DFT results

## GaAl6P4As3 (Imm2, No. 44), neutral Ga-on-P antisite defect (GaP) (site 2 of 2), vs. pure elements, 28 atoms/cell
DFT (LDA) results
remark: doubtful: it includes the strain energy of another functional's geometry
formation energy E_f: 3.34 eV

## ordered Sn0.625Ge0.375O (Pmm2, No. 25)
rev-vdW-DF2 results
electron effective mass m*: 0.28 m_0